DFT-PBEsol gives the (001) surface of PdAu2 (I4/mmm) (11.8 Å film) (remark: doubtful: it includes the strain energy of another functional's geometry) a surface energy of 1.31 J/m².
DFT (r2SCAN) predicts that the (110) surface of AlN (F-43m) (20.1 Å film) has a mean distance to the nearest neighbour of 1.868 Å, a distance between the film's outermost nuclei of 18.50 Å and a shortest distance between two atoms of 1.779 Å.
DFT-PBE gives the (110) surface of Sc3Y2N5 (I4/mmm) (9.4 Å film) a surface energy of 0.91 J/m².
DFT (LDA) predicts that the (100) face of Na₃AsSe₄ (#114) (18.6 Å slab) (remark: doubtful: it includes the strain energy of another functional's geometry) has a surface energy of 0.39 J/m².